Calculated properties

Sr$_{3}$IrO$_{6}$ [C2/m, #12] was studied in r²SCAN, where its volume equals 14.9 Å³/atom. CrAl$_{3}$ [P6$_{3}$/mmc, #194] was studied in PBEsol, where its volume equals 14.4 Å³/atom. TaHf$_{2}$S$_{4}$Te$_{2}$ [Cm, #8] was studied in HSE06+D3(BJ), where its volume equals 22.4 Å³/atom. Within PBEsol, BaSrBi$_{2}$Cu$_{2}$S$_{6}$ [Amm2, #38] is found to have a volume of 22.6 Å³/atom.